formula  space group  theory  remark  formation energy referenced to the C2/m phases of PbClI and SnClI [meV atom⁻¹]
Cl2 I2 Pb1 Sn1  P-1  HSE06  doubtful: it includes the strain energy of another functional's geometry  0.713